First-principles data

Calculations on CaTa<sub>2</sub>Ru<sub>3</sub> (P4/mmm, no. 123) with r2SCAN meta-GGA yield a surface energy of the lowest termination of the easiest face of 0.50 J/m² and a work function of the lowest termination of the easiest face of 3.20 eV.
With HSE06 hybrid DFT, we obtain for Zn<sub>3</sub>TeSe<sub>2</sub> (P3m1, no. 156) a calculated band gap of 1.42 eV.
With r2SCAN meta-GGA, we obtain for Zn3SeS2 (I-4m2) a calculated band gap of 2.31 eV.
With r2SCAN+rVV10, we obtain for ZnSnS<sub>2</sub>Cl<sub>2</sub> (P-3m1, no. 164) a volume of 22.3 Å³ per atom.